DFT results

interface between Pd(111) and Si₂N₂O(010); r2SCAN+rVV10 (remark: this method failed its lab check); separation work: 2.10 J m⁻²; work of adhesion (capped at twice the metal surface energy): 2.10 J m⁻²; Young contact angle θ_Y: 84 degrees
interstitial F at the Mo(110)/4H-SiC(0001) interface, areal density 1.22 × 10¹⁴ cm⁻²; DFT-HSE06 (remark: another sort of site lies lower; the contact is strongly strained; the reference site may not be converged; a lone dopant may differ; an idealized interface; the same calculation in r2SCAN failed its lab check on Si and Ge); ΔE_seg from 4H-SiC: -4.66 eV; dopant segregation energy (interface minus Mo bulk): -4.84 eV; partition energy, bulk Mo minus bulk 4H-SiC: 0.17 eV
Cmcm KCuO2(010) on Pnma GeS(100); r2SCAN+rVV10 with HSE06 band edges; E_v(KCuO₂) - E_v(GeS): -0.28 eV; E_c(KCuO₂) - E_c(GeS): 0.97 eV
VSe₂/1L SnSe₂ contact; r2SCAN+rVV10; work of adhesion W_adh for rigid separation: 0.253 J m⁻²; sheet-to-surface distance: 3.446 Å; WF of the contact: 5.226 eV; change in E_vac after adding the 2D layer: 0.100 eV
Cd on top of Ga₂AsP(001); r2SCAN with HSE06 band edges (remark: this method failed a lab check: a barrier's change between two contacts on one III–V crystal; this method failed a lab check: a barrier's change between two nitrides or other such compounds on Si or Ge); n-SBH: 1.43 eV; p-SBH: 0.38 eV
Pd₇Se₂(001)/LaCuOSe(101) interface; r2SCAN+rVV10 with HSE06 band edges (remark: this method failed a lab check: a barrier's change between two metals on one substrate); n-SBH: 1.86 eV; p-SBH: 0.76 eV
bilayer HgCdAsBr; r2SCAN+rVV10 (remark: this method failed a lab check: normal stiffness); normal traction–separation stiffness: 33.2 GPa/nm
RbH(100)/KAs(001) junction; r2SCAN+rVV10 with HSE06 band edges; E_v(RbH) - E_v(KAs): -1.86 eV; E_c(RbH) - E_c(KAs): 0.70 eV